Crystal & Symmetry & Functional & Result & experiment \\
\hline
BaLaZn2Si2 & P-3m1, no. 164 & DFT (r2SCAN) & ρλ product along the least favorable axis 84.8 ×10⁻¹⁶ Ω m² & - \\
Sn5TeSe4 & C2/m, no. 12 & hybrid DFT (HSE06) & computed energy gap including spin-orbit interaction 0.14 eV & SnSe0.8Te0.2 (alloy, Pnma): optical gap = 0.6 eV (298 K, Te content approximately 20%, near solubility limit) \\
CuSbSe3 & Cmc21, no. 36 & r²SCAN+rVV10 & computed energy gap including spin-orbit interaction 0.00 eV & - \\
LaCoPd2Ga4 & R-3m, no. 166 & DFT (r2SCAN) & number of 4d electrons per palladium atom in filled states 9.2; Pd 4d-band center vs. EF (occupied states) -3.76 eV; number of 4s electrons per gallium atom in filled states 1.1; Ga 4s-band center vs. EF (occupied states) -6.85 eV; number of 4p electrons per gallium atom in filled states 2.2; Ga 4p-band center vs. EF (occupied states) -3.47 eV & - \\